{"compound": "Mn₃Pd₇", "space_group": "I4/mmm, No. 139", "method": "DFT (r2SCAN)", "volume [Å³/atom]": 14.8}
{"compound": "orthorhombic MnNiGe", "method": "DFT (r2SCAN)", "volume [Å³/atom]": 13.2}